1. rhombohedral F<sub>6</sub>HfZn [R-3]: r2SCAN meta-GGA mean Bader basin volume V<sub>Bader</sub> of Zn 8.4 Å³, mean Bader basin volume V<sub>Bader</sub> of Hf 9.8 Å³, mean Bader basin volume V<sub>Bader</sub> of F 15.8 Å³
2. orthorhombic In<sub>4</sub>RuSr [Cmcm]: r2SCAN meta-GGA mean Bader basin volume V<sub>Bader</sub> of Sr 19.8 Å³, mean Bader basin volume V<sub>Bader</sub> of Ru 23.1 Å³, mean Bader basin volume V<sub>Bader</sub> of In 26.0 Å³
3. CaAg2SnSe4 [I222]: r2SCAN+rVV10 mean Bader basin volume V<sub>Bader</sub> of Ag 22.7 Å³, mean Bader basin volume V<sub>Bader</sub> of Ca 15.6 Å³, mean Bader basin volume V<sub>Bader</sub> of Sn 19.2 Å³, mean Bader basin volume V<sub>Bader</sub> of Se 31.9 Å³
4. tetragonal Si<sub>2</sub>SrZn<sub>2</sub> [P4/nmm]: r2SCAN meta-GGA mean Bader basin volume V<sub>Bader</sub> of Sr 18.1 Å³, mean Bader basin volume V<sub>Bader</sub> of Zn 16.1 Å³, mean Bader basin volume V<sub>Bader</sub> of Si 22.4 Å³
5. tetragonal AsMn<sub>2</sub>Pd<sub>8</sub> [P4/mmm]: r2SCAN meta-GGA mean Bader basin volume V<sub>Bader</sub> of Mn 11.0 Å³, mean Bader basin volume V<sub>Bader</sub> of Pd 16.6 Å³, mean Bader basin volume V<sub>Bader</sub> of As 13.9 Å³
6. tetragonal AmRbTe<sub>4</sub> [P4/nbm]: r2SCAN+rVV10 mean Bader basin volume V<sub>Bader</sub> of Rb 29.9 Å³, mean Bader basin volume V<sub>Bader</sub> of Am 22.7 Å³, mean Bader basin volume V<sub>Bader</sub> of Te 40.7 Å³
7. orthorhombic CaCuPtY [Amm2]: r2SCAN meta-GGA mean Bader basin volume V<sub>Bader</sub> of Ca 14.3 Å³, mean Bader basin volume V<sub>Bader</sub> of Y 17.3 Å³, mean Bader basin volume V<sub>Bader</sub> of Pt 32.8 Å³, mean Bader basin volume V<sub>Bader</sub> of Cu 25.4 Å³
8. monoclinic Br<sub>5</sub>InPb<sub>2</sub> [P2<sub>1</sub>/c]: r2SCAN+rVV10 mean Bader basin volume V<sub>Bader</sub> of Pb 24.3 Å³, mean Bader basin volume V<sub>Bader</sub> of In 29.8 Å³, mean Bader basin volume V<sub>Bader</sub> of Br 33.9 Å³
9. SrPtIrO6 [P312]: r2SCAN meta-GGA mean Bader basin volume V<sub>Bader</sub> of Sr 17.7 Å³, mean Bader basin volume V<sub>Bader</sub> of Pt 12.6 Å³, mean Bader basin volume V<sub>Bader</sub> of Ir 11.1 Å³, mean Bader basin volume V<sub>Bader</sub> of O 14.2 Å³
10. CsBe2PH2 [Cmcm]: r2SCAN meta-GGA mean Bader basin volume V<sub>Bader</sub> of Cs 39.3 Å³, mean Bader basin volume V<sub>Bader</sub> of Be 2.1 Å³, mean Bader basin volume V<sub>Bader</sub> of P 37.6 Å³, mean Bader basin volume V<sub>Bader</sub> of H 12.8 Å³
11. trigonal IrNpO<sub>6</sub>Sr [P-31c]: r2SCAN+U mean Bader basin volume V<sub>Bader</sub> of Sr 17.8 Å³, mean Bader basin volume V<sub>Bader</sub> of Np 14.4 Å³, mean Bader basin volume V<sub>Bader</sub> of Ir 12.2 Å³, mean Bader basin volume V<sub>Bader</sub> of O 15.1 Å³
12. monoclinic C<sub>6</sub>H<sub>14</sub>O [C2/m]: r2SCAN+rVV10 mean Bader basin volume V<sub>Bader</sub> of C 8.6 Å³, mean Bader basin volume V<sub>Bader</sub> of H 6.7 Å³, mean Bader basin volume V<sub>Bader</sub> of O 13.1 Å³
13. HfTi2 [P-62m]: r2SCAN meta-GGA mean Bader basin volume V<sub>Bader</sub> of Hf 24.2 Å³, mean Bader basin volume V<sub>Bader</sub> of Ti 16.2 Å³
14. monoclinic NaO<sub>8</sub>Os<sub>2</sub>Rb [C2/m]: r2SCAN meta-GGA mean Bader basin volume V<sub>Bader</sub> of Rb 25.9 Å³, mean Bader basin volume V<sub>Bader</sub> of Na 8.3 Å³, mean Bader basin volume V<sub>Bader</sub> of Os 13.7 Å³, mean Bader basin volume V<sub>Bader</sub> of O 19.5 Å³
15. orthorhombic Au<sub>2</sub>LaSi<sub>4</sub>Y<sub>2</sub>Zn<sub>2</sub> [Immm]: r2SCAN meta-GGA mean Bader basin volume V<sub>Bader</sub> of La 22.0 Å³, mean Bader basin volume V<sub>Bader</sub> of Y 16.5 Å³, mean Bader basin volume V<sub>Bader</sub> of Au 21.7 Å³, mean Bader basin volume V<sub>Bader</sub> of Zn 19.3 Å³, mean Bader basin volume V<sub>Bader</sub> of Si 20.0 Å³
16. rhombohedral Ag<sub>5</sub>Sr<sub>2</sub>Zn<sub>12</sub> [R-3m]: r2SCAN meta-GGA mean Bader basin volume V<sub>Bader</sub> of Sr 18.7 Å³, mean Bader basin volume V<sub>Bader</sub> of Ag 18.8 Å³, mean Bader basin volume V<sub>Bader</sub> of Zn 17.0 Å³